Calculated properties

When LaNiGe [P213] is calculated with r2SCAN+rVV10, the heat of formation is -0.73 eV per atom. When SrInGaP2 [P63mc] is calculated with r2SCAN meta-GGA, the heat of formation is -0.77 eV per atom. We ran r2SCAN meta-GGA on NiSr6Ge [P3m1] and found that its heat of formation is -0.22 eV per atom. We ran r2SCAN meta-GGA on Li4NaSb [P6/mmm] and found that its heat of formation is -0.40 eV per atom.